Computed values

Crystal	Space group	Case	Method	Remark	Result
BaLiAs	P-6m2, No. 187	K on the Ba site (K_Ba), under the most favorable growth conditions for the defect	r²SCAN+rVV10 with HSE06 band edges	-	formation energy with Fermi level at valence band top (charge 0) 1.21 eV; formation energy with Fermi level at valence band top (charge -1) 1.22 eV
9R-BaSiO3	-	F on the O site (F_O), 18h site at (0.14, 0.86, 0.56), under the most favorable growth conditions for the defect	r²SCAN with HSE06 band edges	further charges may be stable	formation energy with Fermi level at valence band top (charge +1) -2.90 eV